DFT results

at 0 K, r2SCAN run on γ-lithium aluminate finished: largest component of the clamped Pockels tensor = 0.03 pm/V, n³r^S in the optimum orientation = 0.1 pm/V, maximum clamped n³r/ε (ε along the applied field) = 0.02 pm/V
r2SCAN+rVV10 run on cubic LiCa3SiCl3 [Pm-3m, cubic] finished: formation energy = -1.72 eV/atom
r2SCAN+rVV10 run on YScSCl2 [P3m1] finished: total magnetic moment per atom = 0.00 μB per atom
r2SCAN+rVV10 run on trigonal copper(I) iodide (CuI) [P3m1, trigonal] finished: density = 5.95 g cm⁻³, signed distance to the hull of all other phases (positive above) = 52 meV atom⁻¹, cohesive energy per atom = 2.93 eV/atom [measured: CuI (F-43m): cohesive energy 123 kcal/mol (four-coordinate structure); CuI (marshite, F-43m): density 5.63 g/cm³]
r2SCAN run on hexagonal Mo4PdP5 [P6_3/mmc, hexagonal] finished: formation energy = -0.63 eV/atom
r2SCAN run on orthorhombic CrSeCl [Pmmn, orthorhombic] (remark: the magnetic order is undecided) finished: largest site-resolved magnetic moment = 2.84 Bohr magnetons, magnetisation μ_0M = 0.52 T, energy change from FM to the most stable non-FM ordering = 0.0 meV per magnetic atom
r2SCAN run on orthorhombic PdPt2B [Cmcm, orthorhombic], treated as non-magnetic finished: density = 15.91 g cm⁻³, cohesive energy per atom = 5.64 eV/atom, total density of states (TDOS) at E_F = 0.393 per eV per atom
r2SCAN+rVV10 run on Ba2PbBrF5 [P4mm] finished: density = 6.07 g cm⁻³, cohesive energy per atom = 4.92 eV/atom